Simulation summary

crystal; symmetry; case; functional; remark; formation energy [eV]
monoclinic CaRuPb₂O₆; P2₁/c, no. 14; neutral lead vacancy (V_Pb), pure-element reservoirs, 40-atom supercell; SevenNet-l3i5 (machine-learned potential); -; 2.9
tetragonal YAlSi; I4₁md, no. 109; neutral argon in an interstitial position (Arᵢ), pure-element reservoirs, 30-atom supercell; r²SCAN; -; 6.3
rhombohedral Mg₂In₃MnS₈; R3̄m, no. 166; neutral interstitial sulfur (Sᵢ), pure-element reservoirs, 28-atom supercell; PET-OMat-S (machine-learned potential); -; 1.1
GaBAs2; Fmm2; neutral Ga-on-B antisite (site 1 of 2), 32-atom cell, from the pure elements; PBEsol+D3(BJ); doubtful: it includes the strain energy of another functional's geometry; -0.7
orthorhombic Pb₄Se₃Te; Cmmm, no. 65; neutral interstitial lead (Pbᵢ), pure-element reservoirs, 32-atom supercell; HSE06; doubtful: it includes the strain energy of another functional's geometry; 2.4
tetragonal In₅Al₂As₇; I4̄m2, no. 119; neutral indium on the aluminum site (In_Al), pure-element reservoirs, 28-atom supercell; r2SCAN+D3(BJ); -; 0.4
InAlB2P4; Pmm2; neutral P vacancy (site 1 of 3), 32-atom cell, from the pure elements; HSE06; doubtful: it includes the strain energy of another functional's geometry; 2.8
rhombohedral SnGeSi₁₂; R3m, no. 160; neutral silicon vacancy (V_Si) (site 8 of 12), pure-element reservoirs, 56-atom supercell; GGA-PBEsol; doubtful; 2.8